## Rb12KO7 in R-3
r²SCAN+rVV10 results
V_zz(K): -0.14 ×10²¹ V/m²
electric field gradient asymmetry η at the potassium nucleus: 0.00
absolute value of the nuclear quadrupole coupling constant of potassium: 0.202 MHz
frequency of the uppermost K NQR line: 0.101 MHz

## SrCa2Pd2 in C2/c
r2SCAN meta-GGA results
ε_1 at 633 nm: -6.1
imaginary part of the dielectric function at 633 nm: 8.2

## K2PbCu(NO2)6 in Fmmm, orthorhombic
r²SCAN+U results
3p orbital population per K atom (occupied states): 6.0
occupied K 3p band center relative to the valence band maximum: -13.45 eV
6s orbital population per Pb atom (occupied states): 2.0
occupied Pb 6s band center relative to the valence band maximum: -6.14 eV
6p orbital population per Pb atom (occupied states): 1.0
occupied Pb 6p band center relative to the valence band maximum: -3.07 eV

## Mg2Co3MnS8 in R-3m, rhombohedral
r2SCAN meta-GGA results
magnetization M: 0.28 μB per atom